First-principles data

According to DFT (r2SCAN), a Zn atom (bonded to 4 O at 1.91 to 2.13 Å) in a-InGaZnO4 (cooling rate 270 K/ps) (defect-free quenched configuration #8) (remark: such values missed their lab check; a learned potential made the glass; the sign means little, as η is near 1) has a ⁶⁷Zn quadrupolar coupling constant C_Q of 25.5 MHz and a quadrupolar asymmetry of 0.94.